First-principles data

With hybrid DFT (HSE06), we obtain for KNi2TeSe (space group Cmcm, No. 63) (remark: doubtful: the cell and its end members may not have kept one structure) an energy of mixing from KNi2Te2 and KNi2Se2 in the I4/mmm structure of -35.89 meV/atom.